Computed values

With PBE0@PBE, we obtain for a freestanding sheet of ordered W0.75Mo0.25S1.75Te0.25 (space group Cm) (1L) a calculated bandgap energy of 2.93 eV. With PET-OMat-S (machine-learned potential), we obtain for a neutral Se-on-Sn antisite defect (SeSn) in TaSnSe4 (space group P-3m1) (supercell size: 24 atoms, reference: pure elements) (remark: doubtful: it includes the strain energy of another functional's geometry) a defect formation enthalpy ΔHf of 1.31 eV. Measurements on bulk CaS (NaCl type, Fm-3m) find a smallest direct gap of 5.34 eV (single crystal, 2 K, direct gap at X point). With HSE03, we obtain for the (110) surface of rock-salt CaS (space group Fm-3m) (10.0 Å film) a calculated minimum direct band gap of 2.766 eV. Calculations on the (100) surface of MnSeO3 (space group Pnma) (6.0 Å film) with LDA (remark: not the ground state) yield a largest local spin magnetic moment μ_spin of 4.785 μB. Calculations on a neutral Cd-on-Sn antisite defect (CdSn) (site 3 of 5) in CdSn5S6 (space group Pm) (supercell size: 24 atoms, reference: pure elements) with r2SCAN (remark: doubtful: it includes the strain energy of another functional's geometry) yield a defect formation enthalpy ΔHf of 0.12 eV. Calculations on the (010) Ge2BiSbTe5 surface (space group Cm) (9.1 Å thick film) with PBE yield an electron work function of 4.62 eV. With PBEsol, we obtain for the (11-20) TaInSe2 surface (space group P-6m2) (6.8 Å thick film) a mean NN distance of 2.619 angstrom, a slab thickness between the outermost nuclei of 5.325 angstrom and a smallest interatomic separation of 2.467 angstrom. Calculations on the (100) CsCNO surface (space group Pnma) (11.7 Å thick film) with SCAN yield an ionization potential (IP) of 6.12 eV.